Simulation summary

[DFT (PBEsol)] ZnBiTe in Pmn2_1 (remark: doubtful): near-Fermi-level density of states (DOS, window half-width ≈ 0.2 eV) = 0.355 states/eV per atom
[DFT-LDA] merenskyite (PdTe2): near-Fermi-level density of states (DOS, window half-width ≈ 0.2 eV) = 0.458 states/eV per atom, Fermi velocity averaged over the Fermi surface = 7.289 10⁵ m/s
[TM] BaVNiAs2 in I-4m2, using the BaVNiP2 cell parameters: near-Fermi-level density of states (DOS, window half-width ≈ 0.2 eV) = 0.488 states/eV per atom, spin polarization near EF = 61.61 %, highest spin moment of any atom = 1.155 μ_B
[DFT-LDA] Zn2Si in Fm-3m, +2% equibiaxial strain in (001), other strain components zero: near-Fermi-level density of states (DOS, window half-width ≈ 0.2 eV) = 0.223 states/eV per atom, Fermi velocity averaged over the Fermi surface = 10.24 10⁵ m/s, strain energy = 7.607 meV/atom, avg. in-plane stress (+ = tension) = 3.545 GPa
[WC] CuAl5 in P2/m: near-Fermi-level density of states (DOS, window half-width ≈ 0.2 eV) = 0.377 states/eV per atom
[AM05] W6PtAl in Pm-3: near-Fermi-level density of states (DOS, window half-width ≈ 0.2 eV) = 0.413 states/eV per atom
[hybrid DFT (HSE06)] Ca3CoC4 in C2/m, +1% equibiaxial strain in (100), other strain components zero: near-Fermi-level density of states (DOS, window half-width ≈ 0.2 eV) = 0.210 states/eV per atom
[DFT (PBEsol)] Zr3Sc2Zn in P4/mmm: near-Fermi-level density of states (DOS, window half-width ≈ 0.2 eV) = 1.131 states/eV per atom, isotropic shear modulus μ (Hill approximation) = 35.39 GPa, Hill-averaged Young's modulus = 93.05 GPa, elastic modulus C11 = 126.3 GPa, elastic modulus C12 = 50.74 GPa, elastic modulus C13 = 72.21 GPa
[DFT (r2SCAN)] AgFeSb in P4/nmm: near-Fermi-level density of states (DOS, window half-width ≈ 0.2 eV) = 0.512 states/eV per atom, spin polarization near EF = -39.68 %, highest spin moment of any atom = 2.926 μ_B
[TM] NaBaAgVSe4 in I-4: near-Fermi-level density of states (DOS, window half-width ≈ 0.2 eV) = 0.453 states/eV per atom, spin polarization near EF = 99.64 %, highest spin moment of any atom = 1.133 μ_B
[DFT (PBEsol)] Y2NiAg in Amm2, +2.25% shear strain between [001] and [100]: near-Fermi-level density of states (DOS, window half-width ≈ 0.2 eV) = 0.669 states/eV per atom, Fermi velocity averaged over the Fermi surface = 3.901 10⁵ m/s, strain energy = 0.940 meV/atom, τ = 0.617 GPa
[DFT (r2SCAN)] TiFe2Co2Au in Imm2, (001) biaxial strain, ε = -1% (remark: doubtful): near-Fermi-level density of states (DOS, window half-width ≈ 0.2 eV) = 0.529 states/eV per atom, spin polarization near EF = -32.69 %, highest spin moment of any atom = 2.767 μ_B, strain energy = 2.200 meV/atom, avg. in-plane stress (+ = tension) = -2.755 GPa
[DFT (PBEsol)] MgSn5 in P-62m, +1.5% [0001] uniaxial strain: near-Fermi-level density of states (DOS, window half-width ≈ 0.2 eV) = 0.500 states/eV per atom, longitudinal stress in uniaxial tension (+) or compression (−) = 1.047 GPa
[N12] HfMoWC2 in R3m: near-Fermi-level density of states (DOS, window half-width ≈ 0.2 eV) = 0.681 states/eV per atom
[DFT-LDA] BaMgPd2 in R-3m: near-Fermi-level density of states (DOS, window half-width ≈ 0.2 eV) = 0.412 states/eV per atom, Fermi velocity averaged over the Fermi surface = 5.280 10⁵ m/s
[DFT (r2SCAN)] Mo2SnN in P6_3/mmc: near-Fermi-level density of states (DOS, window half-width ≈ 0.2 eV) = 0.749 states/eV per atom
[SOGGA] La2Au in P-3m1, using the La2Ir cell parameters: near-Fermi-level density of states (DOS, window half-width ≈ 0.2 eV) = 1.571 states/eV per atom, Drude ħω_p (rms average over x, y and z) = 3.201 eV, ħω_p,c = 3.180 eV, ρ0λ within the basal plane = 15.05 10⁻¹⁶ Ω m², ρ0λ along c = 14.80 10⁻¹⁶ Ω m²
[WC] RuPdNi2Si2 in P4mm: near-Fermi-level density of states (DOS, window half-width ≈ 0.2 eV) = 0.568 states/eV per atom
[DFT (r2SCAN)] ZrZnPb2 in P4/mmm, 1.5 GPa: near-Fermi-level density of states (DOS, window half-width ≈ 0.2 eV) = 0.599 states/eV per atom
[hybrid DFT (HSE06)] YAg2Ga2 in I4/mmm: near-Fermi-level density of states (DOS, window half-width ≈ 0.2 eV) = 0.407 states/eV per atom, isotropic shear modulus μ (Hill approximation) = 27.57 GPa, Hill-averaged Young's modulus = 74.63 GPa, elastic modulus C11 = 104.8 GPa, elastic modulus C12 = 73.54 GPa, elastic modulus C13 = 73.29 GPa
[DFT (r2SCAN)] CaAuZn2 in R3m: near-Fermi-level density of states (DOS, window half-width ≈ 0.2 eV) = 0.447 states/eV per atom, Fermi velocity averaged over the Fermi surface = 7.449 10⁵ m/s, Drude ħω_p (rms average over x, y and z) = 6.400 eV, unscreened plasma energy in the basal plane = 7.198 eV, ħω_p,c = 4.391 eV, ρ0λ averaged over transport directions = 11.07 10⁻¹⁶ Ω m²
[r2SCAN+SOC] TaWB in Cmcm: near-Fermi-level density of states (DOS, window half-width ≈ 0.2 eV) = 0.252 states/eV per atom
[DFT (r2SCAN)] WRu2Cu in P4/mmm, on the lattice of WPt2Cu: near-Fermi-level density of states (DOS, window half-width ≈ 0.2 eV) = 1.240 states/eV per atom, Drude ħω_p (rms average over x, y and z) = 6.284 eV, unscreened plasma energy in the basal plane = 6.898 eV, ħω_p,c = 4.827 eV, ρ0λ averaged over transport directions = 5.854 10⁻¹⁶ Ω m², ρ0λ within the basal plane = 4.982 10⁻¹⁶ Ω m²
[DFT (r2SCAN)] ZrNbCu2Si4 in P4mm: near-Fermi-level density of states (DOS, window half-width ≈ 0.2 eV) = 0.186 states/eV per atom